Calculated properties

formula  symmetry  functional  remark  electron effective mass m* [m0]
monoclinic GaAl₄P₂N₃  C2  PBEsol  -  0.32
orthorhombic MgMoO₄ (magnesium molybdate)  Cmcm  SCAN  doubtful  3.06
rhombohedral K₄CdP₂  R3̄m  PBEsol  -  0.26
monoclinic Rb₂KNa₃F₆  C2  PBEsol  -  0.53
monoclinic Sn₂HgO₂Cl₂  C2/m  r2SCAN  -  0.63
cubic Ba₂HfPdO₆  Fm3̄m  HLE17  doubtful  0.39
CdTiSO6  P312  mTASK  -  0.82
Cs2Li4Br5Cl  I-42m  HISS+SOC  -  0.37
rhombohedral Na₂MgC₂O₆  R3̄m  EV93  -  0.92
Cs3Rb3Cl2Br4  C2  LDA  -  0.38
monoclinic SrMg₂Zr₃N₆  C2/m  PBEsol  doubtful  0.32
rhombohedral Cu₃VSe₃Te  R3m  PBEsol  -  1.43